According to SevenNet-0+D3(BJ) (machine-learned potential), Ba2TiSnO6 [P4/mmm] has a volume of 13.6 Å³/atom.
At the r²SCAN level, SnGe2N4 [Pm] shows a static dielectric constant of 11.4.
At the PBEsol level, Co at the Mn position in MnFe₂NiB₂ [#42] (1 of 6 replaced) shows a lattice constant a of 4.170 Å, a lattice constant b of 7.061 Å, a lattice constant c of 7.069 Å, a mean distance from the doped site to its 15 nearest neighbours of 2.453 Å and a change in volume per atom of -0.214 %.
According to PBE, the (100) face of In₄GaAs₅ [#44] (thickness t = 4.3 Å) has a mean distance to the nearest neighbour of 2.555 Å, a distance between the film's outermost nuclei of 2.843 Å and a shortest distance between two atoms of 2.433 Å.
At the PBEsol level, the (100) face of Ni₂Cu₅ [#12] (thickness t = 4.1 Å) shows a work function of 4.66 eV.
Measurements on bulk ZnO (phase not stated) find a band gap of 3.2 eV (probably optical gap). At the BLYP level, the (110) face of rock-salt ZnO [#225] (thickness t = 4.6 Å) shows a calculated band gap of 0.00 eV.
At the PBEsol level, Ruddlesden–Popper Ba₃Zr₂O₇ shows a lattice constant a of 4.183 Å and a lattice constant c of 21.72 Å.
According to r²SCAN, a nanosheet of TiCrS₄ [#10] (1 ML) (remark: doubtful: it includes the strain energy of another functional's geometry) has a formation energy of -1.09 eV/atom.
According to PBE+D3(BJ), a nanosheet of CdCl₂ [#115] (5-layer) has an ionization energy of 7.80 eV.
According to PBEsol, a nanosheet of Y₃ICl₂ (remark: doubtful: the cell and its end members may not have kept one structure) has an energy of mixing from YCl and YI as such sheets of -8.096 meV/atom.
At the PBE level, a neutral Al vacancy in Sc2AlN3 [P-3m1] (48-atom cell, from the pure elements) shows a formation energy of 7.72 eV.
At the AM05 level, AgNaTiO3 [C2/c] shows a hole mass (harmonic mean over directions) of 1.903 m_e.
According to PBEsol, a neutral Sn vacancy in SnSi₃ [#31] (32-atom supercell) (remark: doubtful) has a net spin moment of the cell of 0.405 μB and a largest spin moment on one atom of 0.089 μB.
At the PBE+D3(BJ) level, a neutral Al-on-Ga antisite (site 1 of 2) in Ga₂Al₃As₅ [#1] (30-atom supercell) shows a calculated widest gap near the Fermi level of 1.111 eV and a calculated gap between filled and empty levels of 1.111 eV.
According to PBEsol, Ti₂HfCN₂ [#44] has a lattice constant a of 3.082 Å, a lattice constant b of 4.334 Å and a lattice constant c of 9.250 Å.
Experiment gives SiS2 (Ibam) a formation enthalpy of -250.6 kJ/mol (298 K). At the LDA level, tetragonal SiS₂ shows a formation energy of -0.75 eV/atom.